Calculated properties

formula  symmetry  system  method  remark  result
ZrPdSi  Pnma  neutral Zr vacancy, 24-atom cell, from the pure elements  r2SCAN+SOC  -  defect formation enthalpy ΔHf 4.3 eV
cubic Au₃La₃Sb₄  I4̄3d  P_Sb defect, substituted fraction x = 1/16  optB88-vdW  doubtful: it includes the strain energy of another functional's geometry  substitution energy E_sub 0.4 eV
tetragonal C₂CuNa (110)  P4/mmm  10.5 Å slab  r2SCAN meta-GGA  -  E_vac − E_VBM 5.2 eV
AuSiY  -  (001) thin film, thickness ≈ 12 Å, indices referred to the ordered cell, La substituted for the outermost Y  r2SCAN meta-GGA  -  density of electronic states g(E) within roughly 0.2 eV on either side of the Fermi level 0.506 states/eV per atom
CuSO4  P21/m  -  rVV10  not the ground state; doubtful  electron effective mass m* 4.54 m0
monoclinic Cd₄HgS₇Zn₂  Cm  P_S defect (site 3 of 7), substituted fraction x = 1/21  DFT (PBEsol)  -  substitution energy E_sub 2.3 eV
tetragonal InMgPt₂  P4/mmm  Hg_In defect, substituted fraction x = 1/8  AM05  doubtful: it includes the strain energy of another functional's geometry  substitution energy E_sub 0.0 eV
AgCrTiS4  I212121  Sb substituting for Ti, 1 in 4  DFT (PBEsol)  -  maximum site-projected spin moment 2.583 μ_B